Simulation summary

Pb5STe2Se2 (Imm2), +1% uniaxial strain along [010] by hybrid DFT (HSE06) => volume 31.1 Å³ per atom
In8As7Sb (No. 146), ε_[11-20] = +1.5%, uniaxial by DFT (PBEsol) => volume 26.4 Å³ per atom
Ta2WMoN4 (No. 156), at 2 GPa by DFT (r2SCAN) => change in volume -0.554 %
C12H8Br2AgN4 (No. 2) by DFT (r2SCAN) (remark: doubtful: a missing or small moment may come from starting with too little spin, or none) => theoretical band gap 0.00 eV
TaNb2ZrS8 (No. 187) by MACE-MPA-0 (machine-learned potential) (remark: doubtful: it includes the strain energy of another functional's geometry) => formation energy -1.09 eV per atom
SnCdZnSe3 (No. 44) by M06-SX => theoretical band gap 1.35 eV
Ga4AlAs3Sb2 (No. 44) by MS-PBEl => mean electron effective mass 0.03 electron masses
Fe2PtNi5 (Cmmm), +1% biaxial strain in the (001) plane by WC => density of states within about 0.2 eV of the Fermi level 0.733 states/eV per atom, spin polarisation near the Fermi level -58.01 %, largest spin moment on one atom 2.907 μB
InB2N3 (No. 176) by DFT (LDA) (remark: doubtful: it includes the strain energy of another functional's geometry) => formation energy -0.81 eV per atom
Ca2Ir2Al (No. 71), ε_[001] = -1.5%, uniaxial by SCAN+rVV10 => density of states within about 0.2 eV of the Fermi level 0.419 states/eV per atom
C4H2N2O4 (P21/c) by rVV10 => theoretical smallest direct gap 2.111 eV
CeRh3B (Pm-3m) by DFT (r2SCAN) (remark: doubtful: the average over energy may be far from the value at the Fermi level itself, and can even change the other way) => density of states within about 0.2 eV of the Fermi level 2.672 states/eV per atom
SrCaY4O8 (No. 216) by mBJ => theoretical band gap 5.58 eV
FeRhF5 (C2/c) by DFT (r2SCAN) => theoretical gap between filled and empty bands at the mesh's k-points, which can be wider than the band gap (0 if under 0.1 eV) 0.20 eV
Cd4SSe2Te (P-4m2) by Stillinger-Weber (force field) => shear modulus (Hill average) 28.46 GPa, Young's modulus (Hill average) 72.02 GPa, elastic constant C11 87.60 GPa, elastic constant C12 26.91 GPa, elastic constant C13 36.81 GPa, elastic constant C33 84.22 GPa
CH7N7O4 (Pc), -3% biaxial strain in the (001) plane, other dimensions held by rVV10 => mean electron effective mass 4.57 electron masses